Calculated properties

optB88-vdW run on SnGa₆AgCa₂ in P-4m2, tetragonal, Va(Ca) (q = 0) center, supercell size: 30 atoms, reference: pure elements (remark: doubtful: it includes the strain energy of another functional's geometry) finished: formation energy = 2.18 eV
hybrid DFT (HSE06) run on lead metastannate (PbSnO₃) in R-3c, rhombohedral, (11-20)-oriented surface, d_slab = 11.6 Å finished: mean distance to the nearest neighbour = 2.109 Å, distance between the film's outermost nuclei = 10.78 Å, shortest distance between two atoms = 1.948 Å